Calculated properties

Compound & Symmetry & Case & Method & Remark & Result & measured \\
\hline
MgNi₂AuN (magnesium nickel gold nitride) & P4/mmm & - & r²SCAN & - & a 3.811 angstrom; c-axis lattice parameter 4.135 angstrom; density ρ 9.752 g/cm3; average nearest-neighbor distance 2.096 angstrom; average distance d$_{avg}$ from Mg to the 2 nearest atoms 2.067 angstrom & - \\
K2Na2MgZn3P4 & Fmm2 & +3% uniaxial strain along [100] & HSE06 & - & a 8.573 angstrom; cell length b 8.350 angstrom; c-axis lattice parameter 14.82 angstrom; density ρ 2.933 g/cm3; average nearest-neighbor distance 2.720 angstrom; shortest P–X distance (X in the first shell) 2.462 angstrom & - \\
Y2Ni2Ga & Immm & - & r²SCAN & - & a 4.171 angstrom; cell length b 5.324 angstrom; c-axis lattice parameter 8.267 angstrom; density ρ 6.601 g/cm3; average nearest-neighbor distance 2.636 angstrom; shortest Ni–X distance (X in the first shell) 2.480 angstrom & - \\
Mg$_{2}$PtPd & I4/mmm & - & r²SCAN & - & a 4.281 angstrom; c-axis lattice parameter 6.783 angstrom; density ρ 9.354 g/cm3; average nearest-neighbor distance 2.731 angstrom & - \\
ordered Mg$_{0.25}$Cd$_{0.25}$Hg$_{0.5}$Se & I-42m & - & HSE06 & - & a 6.126 angstrom; c-axis lattice parameter 12.17 angstrom; density ρ 6.210 g/cm3; average nearest-neighbor distance 2.615 angstrom; shortest Mg–X distance (X in the first shell) 2.584 angstrom; d$_{max}$ from Mg to its first coordination shell 2.584 angstrom & - \\
ordered Sn$_{0.5}$Ge$_{0.5}$O$_{2}$ & Cmmm & -1.5% equibiaxial strain in (001) & r²SCAN & - & a 6.340 angstrom; cell length b 6.453 angstrom; c-axis lattice parameter 3.084 angstrom; density ρ 6.721 g/cm3; average nearest-neighbor distance 1.911 angstrom; shortest Ge–X distance (X in the first shell) 1.848 angstrom & - \\
BaInSnH & P3m1 & - & HSE06 & - & a 4.769 angstrom; c-axis lattice parameter 5.434 angstrom; density ρ 5.770 g/cm3; average nearest-neighbor distance 2.374 angstrom; average distance d$_{avg}$ from Ba to the 3 nearest atoms 2.787 angstrom & - \\
tetragonal diplatinum silicide & - & - & r²SCAN & - & a 3.943 angstrom; c-axis lattice parameter 5.960 angstrom; density ρ 14.99 g/cm3; average nearest-neighbor distance 2.471 angstrom; shortest Pt–X distance (X in the first shell) 2.471 angstrom; d$_{max}$ from Pt to its first coordination shell 2.980 angstrom & a = 3.933, c = 5.91 Å (α, ZrH2 type, at 34 at.% Si), density = 16.268 g/cm³ (X-ray) \\
Mg$_{3}$SSe$_{2}$ & Immm & - & r²SCAN & - & a 3.797 angstrom; cell length b 5.380 angstrom; c-axis lattice parameter 11.41 angstrom; density ρ 3.747 g/cm3; average nearest-neighbor distance 2.655 angstrom; shortest S–X distance (X in the first shell) 2.619 angstrom & - \\
Y$_{2}$N & R-3m & - & GGA-PBEsol & - & a 3.471 angstrom; c-axis lattice parameter 17.53 angstrom; density ρ 5.226 g/cm3; average nearest-neighbor distance 2.400 angstrom & - \\
Lu3CoNi2 & P4/mmm & - & r²SCAN & - & a 3.300 angstrom; c-axis lattice parameter 9.705 angstrom; density ρ 11.02 g/cm3; average nearest-neighbor distance 2.829 angstrom; average distance d$_{avg}$ from Co to the 8 nearest atoms 2.838 angstrom & - \\
bct elemental silicon & I4/mmm & uniaxial strain ε = +0.75% along [001] & r²SCAN & - & a 6.639 angstrom; c-axis lattice parameter 3.870 angstrom; density ρ 2.187 g/cm3; average nearest-neighbor distance 2.349 angstrom; shortest Si–X distance (X in the first shell) 2.349 angstrom; d$_{max}$ from Si to its first coordination shell 2.378 angstrom & unstrained Si (phase not stated): density = 2.33 g/cm³ (77 K) \\
NdTeF & Cmme & - & GGA-PBEsol & - & a 5.825 angstrom; cell length b 5.840 angstrom; c-axis lattice parameter 7.561 angstrom; density ρ 7.511 g/cm3; average nearest-neighbor distance 2.747 angstrom & - \\
ZrScSb & P4/nmm & - & r²SCAN & - & a 4.104 angstrom; c-axis lattice parameter 7.990 angstrom; density ρ 6.365 g/cm3; average nearest-neighbor distance 2.934 angstrom; average distance d$_{avg}$ from Sc to the 5 nearest atoms 2.916 angstrom; average distance d$_{avg}$ from Zr to the 5 nearest atoms 2.986 angstrom & - \\
SrMg$_{2}$Ti$_{2}$O$_{7}$ & Imm2 & uniaxial strain ε = -3% along [100] & r²SCAN & - & a 3.841 angstrom; cell length b 16.69 angstrom; c-axis lattice parameter 4.139 angstrom; density ρ 4.305 g/cm3; average nearest-neighbor distance 1.962 angstrom; shortest Mg–X distance (X in the first shell) 1.964 angstrom & - \\
AlGaNP & P1 & - & r²SCAN & - & a 6.028 angstrom; cell length b 6.030 angstrom; c-axis lattice parameter 6.147 angstrom; density ρ 3.854 g/cm3; average nearest-neighbor distance 2.050 angstrom; shortest P–X distance (X in the first shell) 2.244 angstrom & - \\
Hf$_{3}$TiIn & Imm2 & uniaxial strain ε = +3% along [100] & r²SCAN & - & a 3.355 angstrom; cell length b 4.015 angstrom; c-axis lattice parameter 15.75 angstrom; density ρ 10.93 g/cm3; average nearest-neighbor distance 2.990 angstrom; shortest In–X distance (X in the first shell) 3.066 angstrom & - \\
FeAuF6 & R-3 & - & r²SCAN & doubtful: two programs disagree under PBEsol & a 5.180 angstrom & - \\
InPS$_{3}$Se & P1 & - & r²SCAN & - & a 5.784 angstrom; cell length b 5.879 angstrom; c-axis lattice parameter 6.105 angstrom; density ρ 3.417 g/cm3; average nearest-neighbor distance 2.152 angstrom; shortest S–X distance (X in the first shell) 2.046 angstrom & - \\
Ca$_{3}$SeC$_{3}$ & P-6m2 & +1% equibiaxial strain in (0001) & HSE06 & - & a 4.125 angstrom; c-axis lattice parameter 9.219 angstrom; density ρ 2.875 g/cm3; average nearest-neighbor distance 2.137 angstrom; shortest C–X distance (X in the first shell) 1.326 angstrom; d$_{max}$ from C to its first coordination shell 1.326 angstrom & - \\
Au$_{5}$Sn & P-1 & - & GGA-PBEsol & doubtful: the k-mesh, or the interpolation on it, may be too coarse & a 4.023 angstrom; cell length b 5.141 angstrom; c-axis lattice parameter 5.967 angstrom & - \\
Ca$_{3}$InO & Pm-3m & - & r²SCAN & - & a 4.862 angstrom; density ρ 3.627 g/cm3; average nearest-neighbor distance 2.633 angstrom; shortest In–X distance (X in the first shell) 3.438 angstrom; d$_{max}$ from In to its first coordination shell 3.438 angstrom & - \\
CeIrGa$_{3}$ & Fmm2 & - & r²SCAN & - & a 5.981 angstrom; cell length b 5.973 angstrom; c-axis lattice parameter 10.62 angstrom; density ρ 9.478 g/cm3; average nearest-neighbor distance 2.581 angstrom; average distance d$_{avg}$ from Ce to the 16 nearest atoms 3.312 angstrom & - \\
ordered In$_{0.5}$Al$_{0.5}$N & R3m & +1.5% equibiaxial strain in (10-10) & r²SCAN & - & a 3.287 angstrom; c-axis lattice parameter 16.67 angstrom; density ρ 5.354 g/cm3; average nearest-neighbor distance 1.959 angstrom; shortest In–X distance (X in the first shell) 2.114 angstrom; d$_{max}$ from In to its first coordination shell 2.206 angstrom & - \\
VSb2 & I4/mcm & - & r²SCAN & - & a 6.567 angstrom; c-axis lattice parameter 5.577 angstrom; density ρ 8.132 g/cm3; average nearest-neighbor distance 2.826 angstrom; shortest V–X distance (X in the first shell) 2.789 angstrom; d$_{max}$ from V to its first coordination shell 2.845 angstrom & a = 6.54, c = 5.62 Å (CuAl2 type (C16)) \\
ScAgTiS$_{4}$ & Imma & - & r²SCAN & - & a 7.278 angstrom; cell length b 7.552 angstrom; c-axis lattice parameter 10.52 angstrom; density ρ 3.780 g/cm3; average nearest-neighbor distance 2.466 angstrom & - \\
GaAl$_{2}$BN$_{4}$ & I-4 & pressure: 4 GPa & r²SCAN & - & a 4.208 angstrom; c-axis lattice parameter 8.338 angstrom; density ρ 4.286 g/cm3; average nearest-neighbor distance 1.721 angstrom; shortest Ga–X distance (X in the first shell) 1.922 angstrom; d$_{max}$ from Ga to its first coordination shell 1.922 angstrom & - \\
KSnAs & R3m & - & r²SCAN & - & a 4.107 angstrom; c-axis lattice parameter 19.62 angstrom; density ρ 4.044 g/cm3; average nearest-neighbor distance 2.942 angstrom & - \\
copper aluminum sulfide & P6$_{3}$/mmc & uniaxial strain ε = +1.2% along [11-20] & r²SCAN & - & a 3.540 angstrom; c-axis lattice parameter 13.64 angstrom; density ρ 3.444 g/cm3; average nearest-neighbor distance 2.200 angstrom; shortest S–X distance (X in the first shell) 2.132 angstrom; d$_{max}$ from S to its first coordination shell 2.132 angstrom & unstrained CuAlS2 (chalcopyrite, I-42d): density = 3.47 g/cm³ \\
Ca$_{4}$BiSe$_{2}$I & I4/mmm & - & r²SCAN & - & a 6.212 angstrom; c-axis lattice parameter 12.56 angstrom; density ρ 4.481 g/cm3; average nearest-neighbor distance 3.074 angstrom; average distance d$_{avg}$ from Se to the 6 nearest atoms 3.119 angstrom & - \\
lanthanum ditelluride & C2/m & uniaxial strain ε = +0.75% along [100] & r²SCAN & - & a 9.216 angstrom; cell length b 5.794 angstrom; c-axis lattice parameter 8.548 angstrom; density ρ 5.828 g/cm3; average nearest-neighbor distance 3.118 angstrom; shortest Te–X distance (X in the first shell) 2.858 angstrom & unstrained LaTe2 (Fe2As structure, P4/nmm): density = 6.82 g/cm³ \\
Se$_{4}$O$_{9}$ & R-3 & -2% equibiaxial strain in (0001) & r²SCAN+D3(BJ) & - & a 8.805 angstrom; c-axis lattice parameter 14.14 angstrom; density ρ 4.825 g/cm3; average nearest-neighbor distance 1.731 angstrom; shortest Se–X distance (X in the first shell) 1.685 angstrom; d$_{max}$ from Se to its first coordination shell 1.862 angstrom & - \\